monoclinic HfSeS (space group #12) | r²SCAN+rVV10 | electron m* (∥ b): 0.33 m_0 | electron effective mass in a direction tilted 9 degrees from the c axis: 0.41 m_0 | electron effective mass at 9° from the normal to the bc plane: 1.1 m_0
cubic La$_{12}$Co$_{6}$Sb (space group #204) | r²SCAN | magnetization M: 0.03 μB per atom
TaNbNi6 (space group Pmm2) | r²SCAN | bulk elastic modulus: 237 GPa
hexagonal CdS (space group #186) | r²SCAN+rVV10 | 4d-projected electron count per Cd site in the occupied bands: 10 | DOS-weighted average of E − E$_{VBM}$ over occupied Cd 4d states: -7.55 eV | 3p-projected electron count per S site in the occupied bands: 5.2 | DOS-weighted average of E − E$_{VBM}$ over occupied S 3p states: -2.02 eV
monoclinic LiInGe$_{2}$O$_{6}$ (space group #15) | HSE | theoretical band gap E$_{g}$: 4.43 eV
tetragonal SrIn$_{6}$Ga$_{2}$ (space group #123) | r²SCAN | imaginary part of the interband dielectric function at 0.5 eV: 155 | imaginary part of the interband dielectric function at 0.75 eV: 82 | imaginary part of the interband dielectric function at 1 eV: 60 | imaginary part of the interband dielectric function at 1.25 eV: 53 | imaginary part of the interband dielectric function at 1.5 eV: 47 | imaginary part of the interband dielectric function at 2 eV: 24
triclinic NaCeSn$_{2}$Cl$_{8}$ (space group #2) | r²SCAN+U | zz component of the Na electric-field-gradient tensor in its principal axis system: 0.26 ×10²¹ V/m² | sodium electric field gradient (EFG) asymmetry parameter: 0.99 | size of the Na NMR quadrupolar coupling C$_{Q}$: 0.663 MHz | highest nuclear quadrupole resonance frequency of sodium: 0.382 MHz | zz component of the Sn electric-field-gradient tensor in its principal axis system: -10.8 ×10²¹ V/m² | tin electric field gradient (EFG) asymmetry parameter: 0.16
Sc7V9O24 (space group P1) | r²SCAN+U | Pugh's ratio B/G: 2.32 | longitudinal sound velocity: 8.43 km/s | transverse sound velocity: 4.41 km/s | Debye-averaged speed of sound: 4.93 km/s | Debye temperature T$_{D}$: 659 K | minimum lattice thermal conductivity κ$_{min}$: 1.9 W/m·K